Computed values

Within r2SCAN molecular dynamics, the recoil ejection of RuCl from the surface of initially clean Ru(0001) with 5.3 Cl atoms added per nm² (kick along the outward normal to the group fragment of 1 Ru and 1 Cl as a whole with ligands that it shared with its neighbours, which has 9 Ru-Ru and 2 Cl-Ru bonds to the surface and whose Ru lies 1.96 Å below the highest atom, 0.76 nm² cell at 0 K, one trajectory after a recoil of 9.321 eV) is found to have a rise of the fragment of 1 Ru and 1 Cl (at 153.76 fs) of 3.53 Å, a rise of the fragment of 1 Ru and 1 Cl (at 198.42 fs) of 4.02 Å and a rise of the fragment of 1 Ru and 1 Cl (at 256.47 fs) of 4.50 Å.